Computed values

We ran Boltzmann equation in r2SCAN+rVV10 on PdTeIBr in P-1, triclinic and found that its coherence fraction κ<sub>C</sub>/(κ<sub>P</sub> + κ<sub>C</sub>) at 300 K from r2SCAN BTE calculations is 6.00 %, its max-to-min anisotropy ratio of the phonon thermal conductivity at 300 K from r²SCAN BTE calculations is 3.49, its vdW-corrected r2SCAN phonon thermal conductivity κ<sub>ph</sub> in the direction of poorest heat conduction at 300 K is 0.62 W m-1 K-1, its mean fractional phonon linewidth ⟨Γ/ω⟩ at T = 300 K from vdW-corrected r²SCAN is 2.1 % and its isotropic average of the lattice thermal conductivity tensor at 300 K (Boltzmann transport, r2SCAN meta-GGA) is 1.43 W m-1 K-1.

We ran Boltzmann equation in r2SCAN+rVV10 on In2GeTe in I-42d and found that its coherence fraction κ<sub>C</sub>/(κ<sub>P</sub> + κ<sub>C</sub>) at 300 K from r2SCAN BTE calculations is 1.83 %, its max-to-min anisotropy ratio of the phonon thermal conductivity at 300 K from r²SCAN BTE calculations is 1.15, its lattice thermal conductivity along the least conductive direction at 300 K (BTE, r2SCAN) is 4.91 W m-1 K-1, its mean relative phonon linewidth at 300 K (BTE, r2SCAN) is 1.04 % and its direction-averaged lattice thermal conductivity κ<sub>L</sub> at 300 K from dispersion-corrected r2SCAN is 5.41 W m-1 K-1.

We ran Boltzmann equation in r2SCAN on Ruddlesden–Popper Sr<sub>4</sub>Ti<sub>3</sub>O<sub>10</sub> and found that its coherence fraction κ<sub>C</sub>/(κ<sub>P</sub> + κ<sub>C</sub>) at 300 K from r2SCAN BTE calculations is 27.90 %, its r2SCAN anisotropy ratio (max/min) of the lattice thermal conductivity κ<sub>L</sub> at 300 K is 2.22, its lowest directional κ<sub>L</sub> at 300 K (r2SCAN) is 2.21 W m-1 K-1, its r2SCAN average phonon linewidth-to-frequency ratio at 300 K is 5.3 % and its isotropic average of the lattice thermal conductivity tensor at 300 K (Boltzmann transport, r2SCAN meta-GGA) is 4.00 W m-1 K-1.

When scandium dioxide in C2/m, monoclinic is calculated with Boltzmann equation in r2SCAN, the coherence fraction κ<sub>C</sub>/(κ<sub>P</sub> + κ<sub>C</sub>) at 300 K from r2SCAN BTE calculations is 1.03 %, the r2SCAN anisotropy ratio (max/min) of the lattice thermal conductivity κ<sub>L</sub> at 300 K is 1.18, the lowest directional κ<sub>L</sub> at 300 K (r2SCAN) is 22.35 W m-1 K-1, the r2SCAN average phonon linewidth-to-frequency ratio at 300 K is 0.8 % and the isotropic average of the lattice thermal conductivity tensor at 300 K (Boltzmann transport, r2SCAN meta-GGA) is 24.40 W m-1 K-1.

When Y<sub>2</sub>SeO<sub>6</sub> in P2<sub>1</sub>2<sub>1</sub>2<sub>1</sub>, orthorhombic is calculated with Boltzmann equation in r2SCAN, the coherence fraction κ<sub>C</sub>/(κ<sub>P</sub> + κ<sub>C</sub>) at 300 K from r2SCAN BTE calculations is 7.48 %, the max-to-min anisotropy ratio of the phonon thermal conductivity at 300 K from r²SCAN BTE calculations is 1.04, the lowest directional κ<sub>L</sub> at 300 K (r2SCAN) is 4.96 W m-1 K-1, the mean relative phonon linewidth at 300 K (BTE, r2SCAN) is 1.46 % and the isotropic average of the lattice thermal conductivity tensor at 300 K (Boltzmann transport, r2SCAN meta-GGA) is 5.06 W m-1 K-1.

When CuGaSnS<sub>4</sub> in I-4, tetragonal is calculated with Boltzmann equation in r2SCAN, the coherence fraction κ<sub>C</sub>/(κ<sub>P</sub> + κ<sub>C</sub>) at 300 K from r2SCAN BTE calculations is 0.73 %, the max-to-min anisotropy ratio of the phonon thermal conductivity at 300 K from r²SCAN BTE calculations is 1.34, the lattice thermal conductivity along the least conductive direction at 300 K (BTE, r2SCAN) is 9.02 W m-1 K-1, the mean relative phonon linewidth at 300 K (BTE, r2SCAN) is 1.42 % and the Tr(κ<sub>L</sub>)/3 (r2SCAN, T = 300 K) is 10.0 W m-1 K-1.

We ran Boltzmann equation in r2SCAN on RhSnS in P2<sub>1</sub>/c, monoclinic and found that its coherence fraction κ<sub>C</sub>/(κ<sub>P</sub> + κ<sub>C</sub>) at 300 K from r2SCAN BTE calculations is 0.62 %, its max-to-min anisotropy ratio of the phonon thermal conductivity at 300 K from r²SCAN BTE calculations is 1.09, its lattice thermal conductivity along the least conductive direction at 300 K (BTE, r2SCAN) is 13.61 W m-1 K-1, its mean relative phonon linewidth at 300 K (BTE, r2SCAN) is 0.66 % and its Tr(κ<sub>L</sub>)/3 (r2SCAN, T = 300 K) is 14.1 W m-1 K-1.

We ran Boltzmann equation in r2SCAN on vacancy-ordered double perovskite rubidium hexachloroplatinate and found that its coherence fraction κ<sub>C</sub>/(κ<sub>P</sub> + κ<sub>C</sub>) at 300 K from r2SCAN BTE calculations is 16.71 %, its max-to-min anisotropy ratio of the phonon thermal conductivity at 300 K from r²SCAN BTE calculations is 1.00, its lattice thermal conductivity along the least conductive direction at 300 K (BTE, r2SCAN) is 0.56 W m-1 K-1, its mean relative phonon linewidth at 300 K (BTE, r2SCAN) is 5.53 %, its isotropic average of the lattice thermal conductivity tensor at 300 K (Boltzmann transport, r2SCAN meta-GGA) is 0.56 W m-1 K-1 and its isotropically averaged lattice contribution to the thermal conductivity for a crystallite size of 50 nm at 300 K (DFT, r2SCAN) is 0.5 W m-1 K-1.

We ran Boltzmann equation in r2SCAN on CuZn<sub>2</sub>AlS<sub>4</sub> in I-42m, tetragonal and found that its coherence fraction κ<sub>C</sub>/(κ<sub>P</sub> + κ<sub>C</sub>) at 300 K from r2SCAN BTE calculations is 1.30 %, its max-to-min anisotropy ratio of the phonon thermal conductivity at 300 K from r²SCAN BTE calculations is 1.02, its lattice thermal conductivity along the least conductive direction at 300 K (BTE, r2SCAN) is 12.30 W m-1 K-1, its mean relative phonon linewidth at 300 K (BTE, r2SCAN) is 2.38 % and its Tr(κ<sub>L</sub>)/3 (r2SCAN, T = 300 K) is 12.36 W m-1 K-1.

We ran Boltzmann equation in r2SCAN on ordered Cd<sub>0.75</sub>Zn<sub>0.25</sub>S in P-43m, cubic and found that its coherence fraction κ<sub>C</sub>/(κ<sub>P</sub> + κ<sub>C</sub>) at 300 K from r2SCAN BTE calculations is 1.36 %, its max-to-min anisotropy ratio of the phonon thermal conductivity at 300 K from r²SCAN BTE calculations is 1.00, its lattice thermal conductivity along the least conductive direction at 300 K (BTE, r2SCAN) is 10.59 W m-1 K-1, its mean relative phonon linewidth at 300 K (BTE, r2SCAN) is 0.80 % and its Tr(κ<sub>L</sub>)/3 (r2SCAN, T = 300 K) is 10.59 W m-1 K-1.

We ran Boltzmann equation in r2SCAN on chalcopyrite lithium indium telluride in I-42d, tetragonal and found that its coherence fraction κ<sub>C</sub>/(κ<sub>P</sub> + κ<sub>C</sub>) at 300 K from r2SCAN BTE calculations is 1.30 %, its max-to-min anisotropy ratio of the phonon thermal conductivity at 300 K from r²SCAN BTE calculations is 1.38, its lattice thermal conductivity along the least conductive direction at 300 K (BTE, r2SCAN) is 4.63 W m-1 K-1, its mean relative phonon linewidth at 300 K (BTE, r2SCAN) is 1.28 % and its isotropic average of the lattice thermal conductivity tensor at 300 K (Boltzmann transport, r2SCAN meta-GGA) is 5.21 W m-1 K-1.

When antiperovskite trisodium oxybromide is calculated with Boltzmann equation in r2SCAN, the coherence fraction κ<sub>C</sub>/(κ<sub>P</sub> + κ<sub>C</sub>) at 300 K from r2SCAN BTE calculations is 11.41 %, the max-to-min anisotropy ratio of the phonon thermal conductivity at 300 K from r²SCAN BTE calculations is 1.00, the lattice thermal conductivity along the least conductive direction at 300 K (BTE, r2SCAN) is 2.09 W m-1 K-1, the mean relative phonon linewidth at 300 K (BTE, r2SCAN) is 5.54 % and the Tr(κ<sub>L</sub>)/3 (r2SCAN, T = 300 K) is 2.09 W m-1 K-1.